Simulation summary

[LDA] W3Nb2Ta(110) surface (space group P4/mmm), 4.5 Å film: electron work function = 4.4 eV
[PBEsol+DMFT] Ni4CuAg (space group P-1): largest paramagnetic-state d-shell local moment at long times = 0.343 μ_B, largest unscreened (instantaneous) d-shell local moment = 1.016 μ_B, effective mass enhancement = 2.452
[BEEF-vdW] Ge2Si5C5Sn2 (space group R3m), neutral Cu interstitial, 42-atom cell: average DOS within approximately ±0.4 eV of the Fermi level = 0.117 states/eV per atom
[PBEsol] Co3CrMg2S8 (space group R-3m), Zn on the Co site, 1 in 6 (remark: not the ground state): substitution energy = 0.5 eV